Calculated properties

| Crystal | System | Theory | min. d(Hf–Ir), adsorbate Hf to surface Ir [angstrom] | min. d(N–Ir), adsorbate N to surface Ir [angstrom] | Largest adsorption-induced change in Hf-N bond length [angstrom] | Largest adsorption-induced change in C-N bond length [angstrom] | Largest adsorption-induced change in C-H bond length [angstrom] |
|---|---|---|---|---|---|---|---|
| Hf(NEtMe)4 adsorbed on bare Ir(111) | undissociated, 0.63 molecules/nm² | r2SCAN+rVV10 | 2.87 | 2.13 | 0.326 | 0.038 | 0.018 |